First-principles data

## orthorhombic NiSi(011)/tetragonal CaCrO4(110) stack
r²SCAN+rVV10 with HSE06 band edges results
remark: this method failed a lab check: a barrier's change between two metals on one substrate
φ_Bn: 0.317 eV
φ_Bp: 3.24 eV

## orthorhombic OsSb2(110)/cubic La2O3(110) heterojunction
r²SCAN+rVV10 with HSE06 band edges results
valence band step from La2O3 to OsSb2: 1.86 eV
conduction band step from La2O3 to OsSb2: -2.17 eV

## cubic BaO(100)/cubic SnF3(100) interface
r²SCAN+rVV10 results
work of separation (WoS): 0.625 J m-2
shortest distance across the interface: 1.99 Å
interfacial dipole: -2.64 eV

## tetragonal Ca2ZnN2(001)/orthorhombic CaBr2(100) heterojunction
r²SCAN+rVV10 with HSE06 band edges results
valence band step from CaBr2 to Ca2ZnN2: 5.00 eV
conduction band step from CaBr2 to Ca2ZnN2: 0.714 eV

## rhombohedral CaCO3(10-14)/orthorhombic KO(111) heterojunction
r²SCAN+rVV10 with HSE06 band edges results
valence band step from KO to CaCO3: -2.75 eV
conduction band step from KO to CaCO3: 0.149 eV

## P63/mmc Mg(0001) on Fm-3m GeTe(100), fit 2
r²SCAN+rVV10 results
shortest distance across the interface: 2.82 Å
interfacial dipole: -0.465 eV

## Ge3Te2Se (P-3m1, trigonal)
DFT-HSE06 results
min[E_CB2(k) − E_CB1(k)] for k near the CBM (HSE06, up to 5 eV): 0.16 eV

## EuRuSi2 (P2_1/m, monoclinic)
DFT-r2SCAN results
shear modulus: 63 GPa
modulus of elasticity in tension: 159 GPa

## monoclinic YNbO4(010)/cubic SrO(100) heterojunction
r²SCAN+rVV10 with HSE06 band edges results
valence band step from SrO to YNbO4: -1.11 eV
conduction band step from SrO to YNbO4: -0.696 eV

## orthorhombic Hf3AlN(001)/trigonal CaMg2Sb2(0001) interface
r²SCAN+rVV10 results
remark: this method failed a lab check: work of separation
work of separation (WoS): 1.40 J m-2

## La3Mg on amorphous Al2O3
r²SCAN with HSE06 band edges results
remark: a learned potential made the glass; doubtful
φ_Bp: 5.02 eV

## P42/mnm TiO2(110) on Cccm SrGa2Te4(010)
r²SCAN+rVV10 results
work of separation (WoS): 0.432 J m-2
shortest distance across the interface: 2.49 Å
interfacial dipole: 0.947 eV